First-principles data

Crystal & Symmetry & System & Theory & Remark & Isotropic hyperfine interaction with the ²⁹Si nucleus [MHz] & Anisotropic ²⁹Si hyperfine constant b (A∥ = a + 2b) [MHz] \\
\hline
diamond cubic Si & - & Re interstitial, charge -1, spin 1, about Td symmetry, nucleus: Si with 4 Si at 2.36 Å, 6.08 Å from the atom with the most spin, mean of 24 alike & DD-PBE0 on HSE06 geometries & sensitive to the k-mesh; the isotropic part lacks core polarization & -5.34 & -0.31 \\
α-quartz SiO2 & P3221 & Pt on Si's site, charge 0, spin 1, about C2 symmetry, nucleus: Si with 4 O at 1.60 to 1.62 Å, 3.3 Å from the atom with the most spin, mean of 2 alike & DD-PBE0 on HSE06 geometries & the isotropic part lacks core polarization & 4.09 & -0.46 \\
4H-SiC & - & F atom occupying a C lattice site paired with a N atom occupying a C lattice site, 4H polytype, charge -1, spin 1/2, on the hexagonal site of C and the quasi-cubic site of C, about C1 symmetry, nucleus: Si with 3 C at 1.89 to 1.94 Å, 2.97 Å from the atom with the most spin & DD-PBE0 on HSE06 geometries & the isotropic part lacks core polarization & -270 & -18.6 \\
beta-Si3N4 & P63/m & N on Si's site, charge +2, spin 1/2, about Cs symmetry, nucleus: Si with 4 N at 1.72 to 1.73 Å, 1.72 Å from the atom with the most spin, the higher in isotropic coupling's size of 2 such & r2SCAN on HSE06 geometries & the isotropic part lacks core polarization & 32.7 & 0.44 \\